W5Si3 [I4/mcm], +1% uniaxial strain along [001]
functional: GGA-PBE
density of states within about 0.4 eV of the Fermi energy: 0.567 states/eV per atom

TaW2N3 [P-6m2], +2% uniaxial strain along [0001]
functional: r²SCAN
density of states within about 0.4 eV of the Fermi energy: 0.378 states/eV per atom

magnetite (ferrosoferric oxide), biaxially strained by +1.2% in the (001) plane
functional: GGA-PBEsol
remark: not the ground state
density of states within about 0.4 eV of the Fermi energy: 1.044 states/eV per atom
spin polarisation in the vicinity of the Fermi level: -27.89 %
highest spin magnetic moment among all atomic sites: 3.674 μB
observed: unstrained Fe3O4 (Fd-3m): ordered moment = 3.6 μB (single crystal, for Fe, 298 K, B (octahedral) site, possibly 1.2% Ti, room temperature uncertain)

FeNbO₂Se₂ [P2/m], ferromagnetic
functional: r²SCAN
density of states within about 0.4 eV of the Fermi energy: 0.333 states/eV per atom
spin polarisation in the vicinity of the Fermi level: -27.06 %
highest spin magnetic moment among all atomic sites: 3.712 μB

WBiO4 [I41/a]
functional: GGA-PBEsol
density of states within about 0.4 eV of the Fermi energy: 0.453 states/eV per atom

TaTiN₂ [P6̄]
functional: GGA-PBE
density of states within about 0.4 eV of the Fermi energy: 0.352 states/eV per atom

SrSiAs [R3]
functional: AM05
density of states within about 0.4 eV of the Fermi energy: 0.411 states/eV per atom

Ta2Re2SeTe7 [P3m1], at 1.5 GPa
functional: r²SCAN
density of states within about 0.4 eV of the Fermi energy: 0.661 states/eV per atom

LaMn₄Al₈ [I4/mmm]
functional: r²SCAN
density of states within about 0.4 eV of the Fermi energy: 0.497 states/eV per atom
spin polarisation in the vicinity of the Fermi level: -38.66 %
highest spin magnetic moment among all atomic sites: 2.862 μB

TiMo₂ReS₈ [P6̄m2]
functional: LDA
remark: doubtful
density of states within about 0.4 eV of the Fermi energy: 0.311 states/eV per atom

Ti₃VO₈ [P4̄m2], at 5 GPa
functional: GGA-PBE
density of states within about 0.4 eV of the Fermi energy: 0.231 states/eV per atom
spin polarisation in the vicinity of the Fermi level: 89.57 %
highest spin magnetic moment among all atomic sites: 0.776 μB

ReWMo₂O₁₂ [Imm2]
functional: LDA
density of states within about 0.4 eV of the Fermi energy: 0.131 states/eV per atom